Computed values

When silver indium diphosphate in #14 is calculated with HSE, the calculated least direct gap is 4.49 eV.
We ran r²SCAN on Fe11YB in #129 and found that its bulk modulus is 140 GPa.
We ran r²SCAN on KVN2 in C2/c and found that its net moment is 0.0 μB/atom.
When ReK2O3 in #71 is calculated with GGA-PBEsol, the volume is 18 Å³/atom.
We ran r²SCAN on Pt2Sc4Th2SrBaGe2N2 in #129 and found that its net moment is 0.0 μB/atom.
When the (100) surface of Sc8Ag4Ga3Sn in P4/mmm is calculated with r²SCAN, the surface energy is 1.5 J/m2.
We ran r2SCAN+rVV10 on CuBSe2 in #33 and found that its net moment is 0.0 μB/atom.
We ran r²SCAN on ReMoRuIn18O36 in #143 and found that its energy of formation is -1.8 eV/atom.
When Hf3InS6 in #162 is calculated with r²SCAN, the shear modulus is 19 GPa and the Young's modulus is 47 GPa.
We ran HSEsol on Cu2LiKSi4O12 in #12 and found that its calculated band gap is 3.0 eV.
We ran r2SCAN+U+rVV10 on LuCuO3 in Cmcm and found that its energy of formation is -2.1 eV/atom.
When Nb3Tl2HS6 in #193 is calculated with r²SCAN, the bulk modulus is 54 GPa.
When Pt2Au2Cd in R-3m is calculated with r²SCAN, the shear modulus is 37 GPa and the Young's modulus is 103 GPa.
When a (110)-oriented cubic LAO surface is calculated with band alignment in G0W0 (on r2SCAN's bands) (remark: about 1.5 eV less on a face of like energy; the crystal distorts in a learned potential), the ionisation energy by G0W0 at the most stable face is 7.87 eV and the electron affinity by G0W0 at the most stable face is 2.52 eV.
We ran r²SCAN on Sc6B8NCl in #160 and found that its shear modulus is 141 GPa and its Young's modulus is 327 GPa.
When a (010)-oriented ZnCd2Li6Si3Se12 surface in #7 is calculated with r2SCAN+rVV10, the semilocal electron affinity is 3.20 eV and the semilocal ionisation energy is 6.24 eV.
When the (001) surface of Er2Pt9Ga3 in C2/c is calculated with r²SCAN, the surface energy is 1.5 J/m2.
We ran HSE on Al6GaCu7O14 in #148 and found that its calculated band gap is 3.4 eV.
When a (11-1)-oriented CdMgSrP2 surface in #11 is calculated with GGA-PBEsol, the ionization energy is 3.9 eV.
We ran r2SCAN+rVV10 on cinnabar-type HgSe in P3121 and found that its bulk modulus is 25 GPa. When HgSe (F-43m) is measured, the bulk modulus is 48.3 GPa.
We ran GGA-PBEsol on TiHfC2 in #166 and found that its density is 9.38 g/cm³, its energy above competing phases is 46 meV/atom and its states at Fermi level is 0.15 per eV per atom.
We ran r²SCAN on Mg3YCa3LiSeS7 in #6 and found that its density is 2.65 g/cm³, its energy above competing phases is 57 meV/atom and its cohesive energy is 4.52 eV/atom.
When TcAu7PbSb7F48 in #2 is calculated with r2SCAN+rVV10, the volume is 15 Å³/atom.
We ran r²SCAN on NaBC7 in #25 and found that its density is 1.94 g/cm³, its energy above competing phases is 12 meV/atom and its cohesive energy is 6.83 eV/atom.